Calculated properties

Mg6O5(OH)2 in R-3m; r²SCAN+rVV10; modulus of rigidity 91 GPa; Young modulus 217 GPa
WSi4ON6 in No. 187; r²SCAN+rVV10; modulus of rigidity 78 GPa; Young modulus 193 GPa
LuPtGa in No. 189; r²SCAN; modulus of rigidity 42 GPa; Young modulus 113 GPa
BaEuSi4 in No. 119; r²SCAN; modulus of rigidity 39.8 GPa; Young modulus 96.8 GPa
NiGa3 in No. 65; r²SCAN; modulus of rigidity 57 GPa; Young modulus 145 GPa
Li3Ta2S4Cl in R-3m; r²SCAN; modulus of rigidity 56.9 GPa; Young modulus 138 GPa
Rh2Pt4GeSi in No. 8, without spin polarization; r²SCAN; modulus of rigidity 62 GPa; Young modulus 170 GPa
HfSiS in Pnma; r²SCAN; modulus of rigidity 81 GPa; Young modulus 200 GPa
Pd2CuZn in No. 225, without spin polarization; r²SCAN; modulus of rigidity 62 GPa; Young modulus 165 GPa
LaIrGa in No. 62; r²SCAN; modulus of rigidity 20 GPa; Young modulus 57 GPa
Zn2BeO3 in No. 36; GGA-PBE; modulus of rigidity 65 GPa; Young modulus 172 GPa
caustic soda in No. 15; GGA-PBE; modulus of rigidity 11 GPa; Young modulus 27 GPa